Computed values

| compound | system | functional | remark | result |
|---|---|---|---|---|
| one H atom on free-standing monolayer h-BN with a vacancy cluster of one B and its three nearest neighbours | where it lands | rev-vdW-DF2 on r2SCAN+rVV10 geometries | bonds of the sheet break open | total magnetic moment 1 μ_B |
| W_Ga with added H near the a-SiO2/a-InGaZnO4 interface | 0.3 Å into the amorphous InGaZnO4 from interface 1 | hybrid DFT (HSE06) | one site in one model | total spin moment in charge state 0 0.00 μ_B |
| one N atom on free-standing monolayer 1H-MoS2 with two S vacancies, one in each face and as close as they can be | at the transition state for passing through | HSE06-D3(BJ) on r2SCAN+rVV10 geometries | bonds of the sheet break open | total magnetic moment 1 μ_B; calculated zone-center energy gap in a periodic sheet of 79 atoms 0.76 eV |
| an O vacancy near the interface of Al2O3/SiO2 on Si(001) | 1.4 Å into the amorphous SiO2 from interface 4, the lower (001) face of Si against SiO2, at a site bonded to 2 Si | hybrid DFT (HSE06) | one site in one model | total spin moment in charge state 0 0.00 μ_B; shortest Si···Si separation across the vacancy, charge state 0 2.73 angstrom |
| an adatom of Zr on free-standing monolayer 2H-MoTe2 | - | hybrid DFT (HSE06) | the same atoms are lower as another defect; the spin is unsure; may be a broken-symmetry spin state; such sites, shapes and spins missed their lab check | total spin moment, charge state -1 3 μ_B |
| Zr_Si defect near the orthorhombic Hf0.5Zr0.5O2(100)/amorphous SiO2 interface | 1.1 Å into the amorphous SiO2 from interface 1, at a site bonded to 4 O | hybrid DFT (HSE06) | one site in one model | total spin moment in charge state +1 1 μ_B; Zr–O bond length, the shortest bond of the Zr atom, in charge state +1 1.804 angstrom; Q(Zr) from IAO analysis, charge state +1 1.66 e; largest local magnetic moment by Hirshfeld analysis, on O, charge state +1 0.69 μ_B |
| Ga vacancy decorated with H near the interface of an Al2SiO5 overlayer on GaN(0001) | 3.5 Å into the GaN from interface 1, the Ga face, (0001), of GaN against Al2SiO5 | hybrid DFT (HSE06) | one site in one model; the defect moves or rebonds away from this site | total spin moment in charge state +2 0.00 μ_B; H–N bond length, the shortest bond of the H atom, in charge state +2 1.051 angstrom; Q(H) from IAO analysis, charge state +2 0.29 e |
| interstitial Si near the interface of HfO2/SiO2 on Si(001) | 2.6 Å into the amorphous SiO2 from interface 1, the upper (001) face of Si against SiO2, bonded to 2 O at charge +2, bonded to 1 O + 2 Si at charge -2 | hybrid DFT (HSE06) | one site in one model; its depth differs with its charge | total spin moment in charge state +2 0.00 μ_B; Si–O bond length, the shortest bond of the Si atom, in charge state +2 1.796 angstrom; Q(Si) from IAO analysis, charge state +2 0.88 e |
| Si on Ga's site with added H near the interface of Si3N4 on the polar faces of Al0.25Ga0.75N | 3.2 Å into the Al0.25Ga0.75N from interface 1, the metal face, (0001), of Al0.25Ga0.75N against Si3N4 | hybrid DFT (HSE06) | one site in one model; the passivant doesn't stay bonded at the defect | total spin moment in charge state +2 0.00 μ_B |
| one H atom on free-standing monolayer 1H-MoS2 with O in place of one S of the upper face | where it lands from below | rev-vdW-DF2 on r2SCAN+rVV10 geometries | - | total magnetic moment 1 μ_B |
| gallium vacancy near the heterointerface of pseudomorphic Al0.25Ga0.75N grown on GaN(0001) | 3.5 Å into the Al0.25Ga0.75N from interface 2, the N face, (000-1), of GaN against Al0.25Ga0.75N, at a site bonded to 4 N | hybrid DFT (HSE06) | one site in one model; the defect moves or rebonds away from this site | total spin moment in charge state +2 1 μ_B; shortest N···N separation across the vacancy, charge state +2 1.43 angstrom; largest local magnetic moment by Hirshfeld analysis, on N, charge state +2 0.59 μ_B |
| regular O atom (as a self-trapping site) near the interface of amorphous HfO2 on amorphous In3GaZn2O8 | 1.3 Å into the amorphous In3GaZn2O8 from interface 1, at a site bonded to 1 Hf + 2 In | hybrid DFT (HSE06) | one site in one model | total spin moment in charge state 0 0.00 μ_B |
| an In vacancy near the interface of Al2O3 on In-terminated InP(001) | 0.2 Å into the InP from interface 1, the upper cation-terminated (001) face of InP against Al2O3, at a site bonded to 3 O + 2 P | hybrid DFT (HSE06) | one site in one model; a charge may be bound only by the small cell | total spin moment in charge state -2 1 μ_B; shortest O···O separation across the vacancy, charge state -2 2.90 angstrom; largest local magnetic moment by Hirshfeld analysis, on P, charge state -2 0.34 μ_B |
| C_i near SiO2/4H-SiC on the polar (0001) and (0001̄) faces (model 3) | 3.6 Å into the 4H-SiC from interface 2, the C face, (000-1), of 4H-SiC against SiO2, bonded to 1 C + 3 Si at charge +2, bonded to 1 C + 3 Si at charge -2 | hybrid DFT (HSE06) | one site in one model; its depth differs with its charge | total spin moment in charge state -1 1 μ_B; closest-neighbor bond length of the C atom, to another C, charge state -1 1.509 angstrom; Q(C) from IAO analysis, charge state -1 -0.75 e; largest local magnetic moment by Hirshfeld analysis, on C, charge state -1 0.53 μ_B |
| near-interface V_O plus F for SiO2 on Si(001) (interface model 3) | 0.4 Å into the amorphous SiO2 from interface 1 | hybrid DFT (HSE06) | one site in one model; the passivant doesn't stay bonded at the defect; its rebonding leaves an atom further out short of a bond; its depth differs with its charge | total spin moment in charge state 0 1 μ_B; F–Si bond length, the shortest bond of the F atom, in charge state 0 1.574 angstrom; Q(F) from IAO analysis, charge state 0 -0.54 e; largest local magnetic moment by Hirshfeld analysis, on Si, charge state 0 0.54 μ_B |
| interstitial H near the interface of amorphous Al2O3 on amorphous Si3N4 | 3.8 Å into the amorphous Si3N4 from interface 2, bonded to 1 N at charge +1, bonded to 1 Si at charge -1 | hybrid DFT (HSE06) | one site in one model; its depth differs with its charge | total spin moment in charge state -1 0.00 μ_B; H–Si bond length, the shortest bond of the H atom, in charge state -1 1.466 angstrom; Q(H) from IAO analysis, charge state -1 -0.14 e |
| near-interface P_Si–H complex in HfO2/SiO2/Si0.75Ge0.25(001) with Si0.75Ge0.25 strained to Si | 7.3 Å into the Si0.75Ge0.25 from interface 1, the upper (001) face of Si0.75Ge0.25 against SiO2 | hybrid DFT (HSE06) | one site in one model; the passivant doesn't stay bonded at the defect; its depth differs with its charge | total spin moment in charge state 0 0.00 μ_B |
| O_i point defect near the interface of a-HfO2 on a-InGaZn4O7 | 0.3 Å into the amorphous HfO2 from interface 2, bonded to 1 O at charge +2, bonded to 1 Hf + 1 In + 1 Zn at charge -2 | hybrid DFT (HSE06) | one site in one model | total spin moment in charge state -2 0.00 μ_B; O–Zn bond length, the shortest bond of the O atom, in charge state -2 1.985 angstrom; Q(O) from IAO analysis, charge state -2 -0.98 e |
| O vacancy with added F near the Si4O5N2/Si(001) interface | 0.6 Å into the amorphous Si4O5N2 from interface 1 | hybrid DFT (HSE06) | one site in one model | total spin moment in charge state 0 1 μ_B; F–Si bond length, the shortest bond of the F atom, in charge state 0 1.580 angstrom; Q(F) from IAO analysis, charge state 0 -0.54 e; largest local magnetic moment by Hirshfeld analysis, on Si, charge state 0 0.46 μ_B |
| H-decorated N_Si near the (001) Si–Si3N4 interface | 4.3 Å into the Si from interface 1 | hybrid DFT (HSE06) | one site in one model | total spin moment in charge state +1 1 μ_B; largest local magnetic moment by Hirshfeld analysis, on Si, charge state +1 0.45 μ_B |
| Sc substitutional at the Hf site of freestanding single-layer 1T-HfS2 | - | hybrid DFT (HSE06) | a carrier spreads over the cell; such sites, shapes and spins missed their lab check | total spin moment, charge state 0 1 μ_B; Sc–S bond length to the nearest neighbor (q = 0) 2.58 angstrom; net atomic charge of Sc from Bader analysis, charge state 0 1.91 e |
| N dangling bond (backed by two Si) with S in place of the N near the interface of Si3N4 on the polar faces of GaN | 2.5 Å into the amorphous Si3N4 from interface 2, the N face, (000-1), of GaN against Si3N4 | hybrid DFT (HSE06) | one site in one model | total spin moment in charge state -2 0.00 μ_B; S–Si bond length, the shortest bond of the S atom, in charge state -2 2.088 angstrom; Q(S) from IAO analysis, charge state -2 -0.42 e |
| H_ad–Ru_Mo complex, free-standing 2H-phase MoS2 single layer | - | hybrid DFT (HSE06) | such sites, shapes and spins missed their lab check | total spin moment, charge state +1 0.0 μ_B; Ru–S bond length to the nearest neighbor (q = +1) 2.29 angstrom; net atomic charge of Ru from Bader analysis, charge state +1 0.48 e; H–S bond length to the nearest neighbor (q = +1) 1.36 angstrom; H height above the top atomic layer in charge state +1 1.13 angstrom; net atomic charge of H from Bader analysis, charge state +1 0.01 e |
| Nb on W's site beside F on S's site in free-standing monolayer 2H-WS2 | - | hybrid DFT (HSE06) | such sites, shapes and spins missed their lab check | total spin moment, charge state +1 1 μ_B; Nb–F bond length to the nearest neighbor (q = +1) 2.21 angstrom; net atomic charge of Nb from Bader analysis, charge state +1 1.74 e; F–W bond length to the nearest neighbor (q = +1) 2.19 angstrom; net atomic charge of F from Bader analysis, charge state +1 -0.74 e; total spin moment, charge state 0 0.0 μ_B |
| interstitial H near the interface of SiO2 on relaxed Si0.25Ge0.75(001) | 8.6 Å into the Si0.25Ge0.75 from interface 1, bonded to 1 Ge + 1 Si at charge +1, bonded to 1 Si at charge -1 | hybrid DFT (HSE06) | one site in one model | total spin moment in charge state -1 0.00 μ_B; H–Si bond length, the shortest bond of the H atom, in charge state -1 1.602 angstrom; Q(H) from IAO analysis, charge state -1 -0.21 e |
| interstitial O near the Si(001)/Si2N2O interface | 0.3 Å into the Si from interface 2, bonded to 2 Si at charge 0, bonded to 2 Si at charge -2 | hybrid DFT (HSE06) | one site in one model | total spin moment in charge state 0 0.00 μ_B; O–Si bond length, the shortest bond of the O atom, in charge state 0 1.584 angstrom; Q(O) from IAO analysis, charge state 0 -0.90 e |
| interstitial H atom near the interface of In0.5Ga0.5As strained in-plane to InP(001) | 1.1 Å into the InP from interface 1, bonded to 1 P at charge +1, bonded to 2 In at charge -1 | hybrid DFT (HSE06) | one site in one model; its depth differs with its charge | total spin moment in charge state +1 0.00 μ_B; H–P bond length, the shortest bond of the H atom, in charge state +1 1.419 angstrom; Q(H) from IAO analysis, charge state +1 -0.04 e |
| N_O with added H near the a-Al2O3/a-InGaZnO4 interface | 6.6 Å into the amorphous InGaZnO4 from interface 2 | hybrid DFT (HSE06) | one site in one model; its depth differs with its charge | total spin moment in charge state +2 0.00 μ_B |
| O vacancy with added 2 H near the interface of amorphous Al2O3 on ZnO(11-20) | 0.5 Å into the ZnO from interface 1 | hybrid DFT (HSE06) | one site in one model; the passivant doesn't stay bonded at the defect | total spin moment in charge state +4 0.00 μ_B |
| carbon interstitial (C_i) in the vicinity of the Al2O3–4H-SiC(0001) interface | 3.1 Å into the amorphous Al2O3 from interface 1, the Si face, (0001), of 4H-SiC against Al2O3, bonded to 1 Al + 2 O at charge +2, bonded to 4 Al at charge -4 | hybrid DFT (HSE06) | one site in one model; its depth differs with its charge | total spin moment in charge state -2 0.00 μ_B; C–O bond length, the shortest bond of the C atom, in charge state -2 1.627 angstrom; Q(C) from IAO analysis, charge state -2 -0.82 e |
| V_O near the interface of orthorhombic HfO2 with its (100) face on amorphous SiO2 | 4.5 Å into the orthorhombic HfO2 from interface 2, at a site bonded to 3 Hf | hybrid DFT (HSE06) | one site in one model | total spin moment in charge state 0 0.00 μ_B; shortest Hf···Hf separation across the vacancy, charge state 0 3.42 angstrom |
| O-vacancy–2H complex near the interface of an amorphous SiO2 overlayer on monolayer MoS2 | 1.8 Å into the amorphous SiO2 from interface 1 | HSE06+D3(BJ) | one site in one model; the passivant doesn't stay bonded at the defect | total spin moment in charge state +4 0.00 μ_B |